DFT results

According to r²SCAN+U and HSE06, CaFeMg<sub>14</sub>O<sub>16</sub> (Pmmm) has a centre of the most intense infrared absorption band of 333 1/cm, a highest infrared intensity among the vibrational modes of 4143 km/mol, a total IR intensity of 19624 km/mol and a maximum polar-mode LO frequency ω<sub>LO</sub> of 724 1/cm.
According to r²SCAN+U and HSE06, MnO<sub>2</sub>Zn (I-42d) has a centre of the most intense infrared absorption band of 391 1/cm, a highest infrared intensity among the vibrational modes of 1374 km/mol, a total IR intensity of 2028 km/mol and a maximum polar-mode LO frequency ω<sub>LO</sub> of 575 1/cm.
According to r²SCAN+rVV10 and r²SCAN, Ba2CuO2I (P21/m) has a centre of the most intense infrared absorption band of 305 1/cm, a highest infrared intensity among the vibrational modes of 285 km/mol, a total IR intensity of 1952 km/mol and a maximum polar-mode LO frequency ω<sub>LO</sub> of 668 1/cm.
According to r²SCAN+U and HSE06, LaMnO<sub>6</sub>SrTa (Pc) has a centre of the most intense infrared absorption band of 317 1/cm, a highest infrared intensity among the vibrational modes of 967 km/mol, a total IR intensity of 10138 km/mol and a maximum polar-mode LO frequency ω<sub>LO</sub> of 759 1/cm.